DFT results

Compound; Symmetry; Method; Colour CIELAB (L*); Colour CIELAB (a*); Colour CIELAB (b*); Colour CIELAB (C*)
B₃Nb₄Sn; P6₃/mmc, hexagonal; r²SCAN; 77; -2; 1; 2
Mn₂SnV; Fm3̄m, cubic; r²SCAN; 78; 4; 1; 4